Computed values

a-SiO2 with an OH site density of 4.1 sites/nm², reaction [C11H19O2]* + Ru(EtCp)2 → EtCp* + [C11H19O2]Ru(EtCp)* (Ru(EtCp)2 = bis(ethylcyclopentadienyl)ruthenium) at a full inhibitor layer of 2,2,6,6-tetramethyl-3,5-heptanedione (enol) (bound by Hthd + OH* → C11H19O2* + H2O; 1.4 per nm²), less one molecule per cell,, cell footprint 1.45 nm², gas pressure set to 10 Pa by transition-state theory on rev-vdW-DF2//r²SCAN+rVV10 (remark: not checked against measurements; from a constrained structure, not a true saddle; one patch of a glass that a learned potential made; the slab has a lower form; with estimated vibrations) → log10 of the rate constant of the reaction from the adsorbed state in s⁻¹ (250 °C) -47.8
a-InGaZnO4 with an OH site density of 6.9 sites/nm², reaction [C6H6N]* + MoO2Cl2 → Cl* + [C6H6N]MoO2Cl at a full inhibitor layer of aniline (bound by aniline + OH* → C6H6N* + H2O; 4.3 per nm²), cell footprint 1.16 nm², gas pressure set to 10 Pa by transition-state theory on rev-vdW-DF2//r²SCAN+rVV10 (remark: not checked against measurements; from a constrained structure, not a true saddle; one patch of a glass that a learned potential made; the slab has a lower form; with estimated vibrations) → log10 of the net rate per site in s⁻¹, ignoring competing reactions (250 °C) -4.1, log10 of the net rate per site in s⁻¹, ignoring competing reactions (400 °C) -3.2, log10 of the net rate per site in s⁻¹, ignoring competing reactions (550 °C) -2.6